Calculated properties

compound & space group & functional & result \\
\hline
Ca6P2NBr3 & C2/m & r²SCAN+rVV10 & electron DOS effective mass 1.3 m_0; N$_{C}$ (300 K) 3.8e+19 per cm³; spacing of the two lowest CBs 0.40 eV; m$_{h}$ 3.8 m_0; hole DOS effective mass 7.8 m_0; effective density of states in the valence band at 300 K 5.4e+20 per cm³ \\
Ga$_{4}$SnS$_{7}$ & Pmn2$_{1}$, orthorhombic & DFT-r2SCAN & electron DOS effective mass 2.6 m_0; N$_{C}$ (300 K) 1e+20 per cm³; spacing of the two lowest CBs 0.00 eV; m$_{h}$ 3.5 m_0; hole DOS effective mass 5.9 m_0; effective density of states in the valence band at 300 K 3.6e+20 per cm³ \\
MgAl$_{6}$O$_{10}$ & Cm, monoclinic & DFT-r2SCAN & electron DOS effective mass 0.58 m_0; N$_{C}$ (300 K) 1.1e+19 per cm³; spacing of the two lowest CBs 0.46 eV; m$_{h}$ 3.7 m_0; hole DOS effective mass 4.3 m_0; effective density of states in the valence band at 300 K 2.3e+20 per cm³ \\
C14H12N4O3 & P-1 & r²SCAN+rVV10 & electron DOS effective mass 9.2 m_0; N$_{C}$ (300 K) 7e+20 per cm³; spacing of the two lowest CBs 0.14 eV; m$_{h}$ 6.9 m_0; hole DOS effective mass 5.8 m_0; effective density of states in the valence band at 300 K 3.5e+20 per cm³ \\
Tb$_{4}$N$_{2}$Te$_{3}$ & Pnna, orthorhombic & r²SCAN+rVV10 & electron DOS effective mass 2.7 m_0; N$_{C}$ (300 K) 1.1e+20 per cm³; spacing of the two lowest CBs 0.00 eV; m$_{h}$ 0.43 m_0; hole DOS effective mass 0.71 m_0; effective density of states in the valence band at 300 K 1.5e+19 per cm³ \\
titanite (CaTiSiO$_{5}$) & C2/c, monoclinic & DFT-r2SCAN & electron DOS effective mass 3.1 m_0; N$_{C}$ (300 K) 1.4e+20 per cm³; spacing of the two lowest CBs 0.05 eV; m$_{h}$ 3.3 m_0; hole DOS effective mass 6.5 m_0; effective density of states in the valence band at 300 K 4.2e+20 per cm³ \\
C$_{14}$H$_{18}$Cu$_{2}$N$_{2}$O$_{14}$ & P$\bar{1}$, triclinic & r²SCAN+rVV10 & electron DOS effective mass 26 m_0; N$_{C}$ (300 K) 3.4e+21 per cm³; E(next same-spin CB) − E(lowest CB) 0.60 eV; m$_{h}$ 39 m_0; in-plane effective mass of holes 34 m_0; hole DOS effective mass 16 m_0 \\
KCeVCl$_{6}$ & P$\bar{3}$1c, trigonal & r²SCAN+U+rVV10 & electron DOS effective mass 38 m_0; N$_{C}$ (300 K) 5.9e+21 per cm³; E(next same-spin CB) − E(lowest CB) 0.00 eV; hole DOS effective mass 26 m_0; effective density of states in the valence band at 300 K 3.4e+21 per cm³; splitting between the top valence band and the next same-spin band 0.00 eV \\
Ac2HfP2N6 & R-3m & DFT-r2SCAN & electron DOS effective mass 1.3 m_0; N$_{C}$ (300 K) 3.6e+19 per cm³; spacing of the two lowest CBs 0.00 eV; m$_{h}$ 0.72 m_0; hole DOS effective mass 0.83 m_0; effective density of states in the valence band at 300 K 1.9e+19 per cm³ \\
NaRaIrH$_{6}$ & F$\bar{4}$3m, cubic & DFT-r2SCAN & electron DOS effective mass 1.4 m_0; N$_{C}$ (300 K) 4.4e+19 per cm³; spacing of the two lowest CBs 2.14 eV; m$_{h}$ 47 m_0; hole DOS effective mass 37 m_0; effective density of states in the valence band at 300 K 5.8e+21 per cm³ \\
LiTl$_{3}$Ce$_{2}$S$_{6}$ & C2/m, monoclinic & r²SCAN+rVV10 & electron DOS effective mass 29 m_0; N$_{C}$ (300 K) 4e+21 per cm³; spacing of the two lowest CBs 0.00 eV; m$_{h}$ 0.94 m_0; hole DOS effective mass 1.1 m_0; effective density of states in the valence band at 300 K 2.9e+19 per cm³ \\
CuCrTiS$_{4}$ & Cm, monoclinic & DFT-r2SCAN & electron DOS effective mass 1.4 m_0; N$_{C}$ (300 K) 3.9e+19 per cm³; E(next same-spin CB) − E(lowest CB) 0.15 eV; m$_{h}$ 0.57 m_0; hole DOS effective mass 1.4 m_0; effective density of states in the valence band at 300 K 4.2e+19 per cm³ \\